First-principles data

crystal	symmetry	theory	result
YPd2Zn	Pmmn	DFT (r2SCAN)	resistivity times mean free path along worst axis 18.3 ×10⁻¹⁶ Ω m²
Zn6InGa12	R-3m	DFT (r2SCAN)	resistivity times mean free path along worst axis 12.9 ×10⁻¹⁶ Ω m²
MnFeZn2	I4/mmm	DFT (r2SCAN)	resistivity times mean free path along worst axis 9.82 ×10⁻¹⁶ Ω m²; spin polarisation of current 49 %
Sr2Rh4AgSb3	P-4m2	DFT (r2SCAN)	resistivity times mean free path along worst axis 24.8 ×10⁻¹⁶ Ω m²
La2RhAgC	P4/mmm	DFT (r2SCAN)	resistivity times mean free path along worst axis 21.2 ×10⁻¹⁶ Ω m²
Mg3ZnGa4	C2/m	DFT (r2SCAN)	resistivity times mean free path along worst axis 14.2 ×10⁻¹⁶ Ω m²
Mn2FeSi	Pmmm	DFT (r2SCAN)	resistivity times mean free path along worst axis 71.9 ×10⁻¹⁶ Ω m²
SrPtGa2Si	Imm2	DFT (r2SCAN)	resistivity times mean free path along worst axis 21.5 ×10⁻¹⁶ Ω m²
YIrPdGe2	I-4m2	DFT (r2SCAN)	resistivity times mean free path along worst axis 21.0 ×10⁻¹⁶ Ω m²
Sr2AuSb2	C2/m	r2SCAN+rVV10	resistivity times mean free path along worst axis 589 ×10⁻¹⁶ Ω m²
YCu4Si2	Cmmm	DFT (r2SCAN)	resistivity times mean free path along worst axis 13.3 ×10⁻¹⁶ Ω m²
Mg6Rh5Bi	Immm	DFT (r2SCAN)	resistivity times mean free path along worst axis 26.9 ×10⁻¹⁶ Ω m²
Rb4Pu3HfSe8	R-3m	r2SCAN+rVV10	resistivity times mean free path along worst axis 561 ×10⁻¹⁶ Ω m²; spin polarisation of current 100 %
MgGa6Al2	C2/c	DFT (r2SCAN)	resistivity times mean free path along worst axis 21.7 ×10⁻¹⁶ Ω m²
NbRh6Ir2	C2/m	DFT (r2SCAN)	resistivity times mean free path along worst axis 11.0 ×10⁻¹⁶ Ω m²
ZrFe5Al7	Imm2	DFT (r2SCAN)	resistivity times mean free path along worst axis 26.2 ×10⁻¹⁶ Ω m²; spin polarisation of current 31 %
Mg5Rh2Pt	Pbam	DFT (r2SCAN)	resistivity times mean free path along worst axis 19.6 ×10⁻¹⁶ Ω m²
Ba4Au3Br	Cmmm	DFT (r2SCAN)	resistivity times mean free path along worst axis 80.1 ×10⁻¹⁶ Ω m²
Ca5YAu6	Immm	DFT (r2SCAN)	resistivity times mean free path along worst axis 14.8 ×10⁻¹⁶ Ω m²
Li8Nd7Ge10	Cmmm	DFT (r2SCAN)	resistivity times mean free path along worst axis 153 ×10⁻¹⁶ Ω m²
BaRh2GaAs	I4mm	DFT (r2SCAN)	resistivity times mean free path along worst axis 34.5 ×10⁻¹⁶ Ω m²
π-Mg3FeAl9Si5	-	DFT (r2SCAN)	resistivity times mean free path along worst axis 30.5 ×10⁻¹⁶ Ω m²
Mg2Au3Zn5	Cmc2_1	DFT (r2SCAN)	resistivity times mean free path along worst axis 22.4 ×10⁻¹⁶ Ω m²
La2P3	R-3m	DFT (r2SCAN)	resistivity times mean free path along worst axis 306 ×10⁻¹⁶ Ω m²
MgPa4O10	I4/m	DFT (r2SCAN)	resistivity times mean free path along worst axis 71.4 ×10⁻¹⁶ Ω m²; spin polarisation of current 100 %
UMn2Si2	I4/mmm	DFT (r2SCAN)	resistivity times mean free path along worst axis 46.9 ×10⁻¹⁶ Ω m²
Sc6Sn2BiTe3	C2/m	r2SCAN+rVV10	resistivity times mean free path along worst axis 37.2 ×10⁻¹⁶ Ω m²
TiNbFe2	P4/mmm	DFT (r2SCAN)	resistivity times mean free path along worst axis 8.53 ×10⁻¹⁶ Ω m²; spin polarisation of current 41 %
YZrFe10	Pmmm	DFT (r2SCAN)	resistivity times mean free path along worst axis 19.2 ×10⁻¹⁶ Ω m²; spin polarisation of current 47 %
BaPdPtGa3	Cmcm	DFT (r2SCAN)	resistivity times mean free path along worst axis 36.9 ×10⁻¹⁶ Ω m²
Ti3CrNi12	P4/mmm	DFT (r2SCAN)	resistivity times mean free path along worst axis 71.3 ×10⁻¹⁶ Ω m²; spin polarisation of current -24 %
Ca2Ni2Si	Fdd2	DFT (r2SCAN)	resistivity times mean free path along worst axis 67.3 ×10⁻¹⁶ Ω m²